Simulation summary

reaction Mo(N(CH3)2)3(NH)* + H* → Mo(N(CH3)2)2(NH)* + HN(CH3)2* on Mo/N-terminated β-Mo2N(001); rev-vdW-DF2 (remark: the saddle is only one stage's, and another may be higher; DFT didn't follow the whole path); Mo-N distance in the transition state (breaking bond) 2.16 Å; N-H distance in the transition state (forming bond) 1.30 Å; magnitude of the transition state's imaginary frequency (rigid slab) 1245 cm-1; net Bader charge on the adsorbate in the transition state -0.83 e; zero-point correction to the forward barrier 0.07 eV
the reaction Mo(CH3NCH2)(N(CH3)2)* → Mo(N(CH3)2)* + CH3NCH2* on Mo(321); rev-vdW-DF2; Mo-N distance in the transition state (breaking bond) 2.82 Å; magnitude of the transition state's imaginary frequency (rigid slab) 194 cm-1; net Bader charge on the adsorbate in the transition state -1.05 e; zero-point correction to the forward barrier -0.06 eV
the reaction Mo(CH3C(CH2)(CH3)N)((CH3)3CN)(N(CH3)2)2* → Mo((CH3)3CN)(N(CH3)2)2* + CH3C(CH2)(CH3)N* on Si-terminated hexagonal MoSi2(10-11); rev-vdW-DF2 (remark: the saddle has no imaginary mode on a rigid slab; the barrier may be too low, as DFT didn't follow the whole path); Mo-N distance in the transition state (breaking bond) 3.88 Å; net Bader charge on the adsorbate in the transition state -1.77 e; zero-point correction to the forward barrier -0.05 eV